| Compound | Symmetry | System | measured | Theory | Result |
|---|---|---|---|---|---|
| beryllium manganese oxide (BeMn2O8) | P-3m1 | - | - | HSE06+D3 | average volume per atom 13.1 Å³/atom |
| silver aluminum selenide (AgAlSe2) | P-4m2 | -0.75% isotropic strain within the (001) plane | unstrained AgAlSe2 (chalcopyrite, I-42d): band gap = 2.55 eV | HSE06 | computed band gap 1.87 eV |